First-principles data

optB88-vdW//rev-vdW-DF2 run on single H atom adsorbed on Ru(0001) with 1.3 preadsorbed hexafluoroacetylacetonate ligands per nm², 1.59 nm² cell, hfac: hexafluoroacetylacetonate (remark: the same calculation in rev-vdW-DF2 missed its lab check on clean surfaces; the clean surface's cell may differ in width) finished: adsorption energy penalty vs. the clean surface (positive = weaker binding) = 0.00 eV
rev-vdW-DF2 run on Ru(C6H6)(chd) adsorbed on Al-terminated RuAl(100) precovered with 22.3 Ru per nm², 1.61 nm² cell, chd: 1,3-cyclohexadiene (remark: this method missed its lab check on clean surfaces; the surface itself rearranges; an adsorbate's ring lies on the surface, and has nearly left its metal; it may split as it lands; the search may have missed a lower arrangement of the layer; it binds differently on the clean surface) finished: adsorption energy penalty vs. the clean surface (positive = weaker binding) = -6.22 eV
RPBE//rev-vdW-DF2 run on MoCl₄ adsorbed on Mo(110) with an Al precoverage of 14.3 nm⁻², 1.12 nm² cell (remark: the same calculation in rev-vdW-DF2 missed its lab check on clean surfaces; it may split as it lands; an adsorbed state may be short-lived) finished: adsorption energy penalty vs. the clean surface (positive = weaker binding) = 1.63 eV
optB88-vdW//rev-vdW-DF2 run on Ir(MeCp)(cod) adsorbed on Ir(211) precovered with 7.7 NH per nm², 1.82 nm² cell, cod: 1,5-cyclooctadiene (remark: the same calculation in rev-vdW-DF2 missed its lab check on clean surfaces; an adsorbate's ring lies on the surface, and has nearly left its metal; it binds differently on the clean surface) finished: adsorption energy penalty vs. the clean surface (positive = weaker binding) = 2.99 eV